Computed values

SCAN predicts that WN (tungsten mononitride) (P63/mmc) has a theoretical band gap E_g of 0.0 eV.